DFT results

Calculations on the reaction Zn* + F* + Hhfac(g) → Zn(hfac)* + HF(g) at a top Zn atom (originally bonded to 5 F) on ZnF2 (110) surface (surface unit cell of 1.65 nm²) with ωB97M-V//r2SCAN+rVV10 (remark: not checked against measurements) yield a reaction energy of the ligand's uptake of -0.58 eV.
Calculations on a single calcium adatom on the calcium-terminated (010) face of CrB-structured CaSi (lowest-energy termination, no surface reconstruction) with PBEsol + transition-state theory with r2SCAN vibrations (remark: the same calculation in r2SCAN missed its lab check on pure metals' adatoms) yield a log10 of the defect's own diffusion coefficient in cm²/s at 300 °C (along [001]) of -5.5, a log10 of the surface mass-transport diffusivity δD in cm³/s at 100 °C (along [001], stoichiometric crystal) of -37.1, a log10 of the surface mass-transport diffusivity δD in cm³/s at 300 °C (along [001], stoichiometric crystal) of -27.4 and a log10 of the surface mass-transport diffusivity δD in cm³/s at 400 °C (along [001], stoichiometric crystal) of -24.7.
Calculations on SiMeCl3 adsorbed on bare W(110) (associative (non-dissociative) adsorption at 0.88 nm⁻²) with vdW-DF2 (remark: the same calculation in r2SCAN+rVV10 missed its lab check; at best metastable, as a reacted form is lower in r2SCAN+rVV10) yield an adsorption energy (negative if bound) of -0.40 eV.
With transition-state theory on ωB97M-V//r2SCAN+rVV10, we obtain for the reaction O-H* + B(OEt)3 → O-B(OEt)2* + EtOH (first ligand exchange) on low-cristobalite SiO2(101) with 4.9 single silanol groups per square nanometre (surface cell area 1.63 nm²) (remark: r2SCAN+rVV10 missed its lab check on barriers; a higher saddle may lie on the way) a log10 of the rate constant of crossing the barrier in s⁻¹ (from the adsorbed state, 100 °C) of -2.1, a log10 of the rate constant of crossing the barrier in s⁻¹ (from the adsorbed state, 200 °C) of 0.7, a log10 of the rate constant of crossing the barrier in s⁻¹ (from the adsorbed state, 300 °C) of 2.6 and a log10 of the rate constant of crossing the barrier in s⁻¹ (from the adsorbed state, 400 °C) of 3.8.
Calculations on a free-standing 1.11 nm thick (111) film of Ir (Fm-3m) (5 atomic layers, with 7.8 F atoms/nm² adsorbed in an ordered layer on the top face) with PBEsol on rescaled r2SCAN geometries (remark: this method missed its lab check on elements' work functions) yield a work function (mean of the top and bottom faces) of 6.49 eV.
Calculations on the reaction CCO* → C2* + O* on Ru(0001) with harmonic transition-state theory on rev-vdW-DF2 (remark: this method missed its lab check on barriers) yield a log10 of the forward rate constant in s⁻¹ (200 °C) of -8.1, a log10 of the forward rate constant in s⁻¹ (300 °C) of -4.7, a log10 of the forward rate constant in s⁻¹ (400 °C) of -2.2 and a log10 of the backward rate constant in s⁻¹ (300 °C, per site at unit coverages) of -5.2.
With r2SCAN + a Boltzmann size-effect model, we obtain for LuGe2 (Cmcm) ((010) top surface, current in that plane and perpendicular to [001], single crystal with fully diffuse surfaces) (remark: not checked against measurements; its bulk resistivity comes from a calculation that missed its lab check) a square-wire resistivity at 295 K (5 nm wide) of 47.9 μΩ cm, a square-wire resistivity at 295 K (10 nm wide) of 34.2 μΩ cm and a square-wire resistivity at 295 K (20 nm wide) of 27.7 μΩ cm.
With harmonic transition-state theory on optB88-vdW//rev-vdW-DF2, we obtain for the reaction CH* → C* + H* on Si-terminated HfSi(210) (axes b < c < a) (remark: the same calculation in rev-vdW-DF2 missed its lab check on barriers; the surface itself rearranges) a log10 of the backward rate constant in s⁻¹ (300 °C, per site at unit coverages) of 6.8.
With r2SCAN+rVV10, we obtain for a dangling bond of Ge3≡Ge• type near the Ge(001)/Al2O3 interface (0.6 Å into the Ge from interface 2, the lower (001) face of Ge against Al2O3, total charge 0, reaction: Ge• + H2 → Ge-H + H) (remark: one path at one site in one model; the released atom ends up bonded, not free; an end point may not be fully relaxed; not checked against measurements) an energy of the initial state relative to the neutral dangling bond alone and H2 in the gas of 0.07 eV, an energy of the transition state relative to the neutral dangling bond alone and H2 in the gas of 1.46 eV and a reaction energy from separated reactants to separated products of 1.63 eV.
With RPBE//r2SCAN+rVV10, we obtain for the ligand transfer F* + SnCl4 → Cl* + SnFCl3, which hands Cl to a top Al atom (originally bonded to 5 F) on α-AlF3(01-12), 5c site (surface unit cell of 1.92 nm²) (remark: not checked against measurements; the ligand ends on another atom) a reaction energy (from the separated reactants to the separated products) of 0.71 eV.
Calculations on the reaction Ge-H* + AlMe3 → Ge-AlMe2* + CH4 (ligand exchange on a hydrogen-ended surface) on H-passivated Ge(100)-(2×1), each dimer atom bonded to one H (surface cell area 1.28 nm²) with HSE06-D3(BJ)//r2SCAN+rVV10 (remark: not checked against measurements) yield an activation barrier (from the adsorbed state) of 0.83 eV, a transition-state energy (relative to the separated reactants) of 0.12 eV, a reverse barrier (from the adsorbed products) of 1.46 eV and an overall barrier (largest rise from any state to a later one, desorption included) of 0.83 eV.
With HSE06 ΔSCF on r2SCAN+rVV10 geometries, we obtain for a surface Si atom (bonded to 2 Si, and to 2 F of the adsorbate; level with the adsorbate-free surface's top heavy atom) beside reacted F2 (split into 2 × F (on Si)) on Si(100)-(2×1), with one H on each dimer atom (coverage 0.85 per nm²) (remark: other products may be lower) a core-level Si 2p3/2 binding energy (from the vacuum level of the adsorbate-free surface, calibrated to one measured line) of 106.24 eV and a core-level Si 2p3/2 binding-energy shift (relative to the substrate's own line) of 2.33 eV.
Calculations on an O atom (bonded to 2 Ga and 2 Zn; 2.75 Å from the defect) at interstitial H (charge +1; as a hydroxyl; nearest metals Zn at 2.3 Å, Zn at 2.3 Å, Zn at 2.5 Å, In at 2.6 Å and Ga at 2.9 Å) in amorphous InGaZnO4 with DFT (r2SCAN) (remark: not checked against measurements; a learned potential made the glass; without the cell's charged background, about 0.2 eV higher per unit of positive charge; with the core hole its sign may differ) yield an initial-state O 1s binding-energy shift (relative to its element's mean in the defect-free film) of 0.76 eV and an initial-state O 1s binding-energy shift (relative to the same atom without the defect) of 0.06 eV.
With B2GP-PLYP-D3(BJ)//ωB97X-D3(BJ), we obtain for the reaction Ir(CO)(N2)(g) + e⁻ → Ir(CO)(g) + N2⁺(g) + 2e⁻ (remark: not checked against measurements) a thermochemical threshold energy at 0 K of 16.74 eV.
With DD-r2SCAN, we obtain for a Ga-on-N antisite defect in wurtzite gallium mononitride (P6_3mc, No. 186) (most stable geometry for each charge state) (remark: not checked against measurements) a relaxation volume (charge +1, Fermi level at the valence band top) of 17.6 Å³, a relaxation volume (charge +1, Fermi level at the conduction band bottom) of 23.6 Å³, a slope of the formation energy with tensile biaxial strain in the (001) plane (charge +1, Fermi level at the valence band top) of -364 meV/% and a slope of the formation energy with tensile strain under uniaxial stress along [100] (charge +1, Fermi level at the valence band top) of -122 meV/%.
Calculations on monoclinic P21/c HfO2 doped with 6.25% Si on the cation sites (σ = 0, single SQS configuration, Hf30Si2O64) with DFT (r2SCAN) yield a mean static permittivity (at fixed strain) of 17.3, a lowest principal static permittivity (at fixed strain) of 14.7, a middle principal static permittivity (at fixed strain) of 17.5 and a highest principal static permittivity (at fixed strain) of 19.6.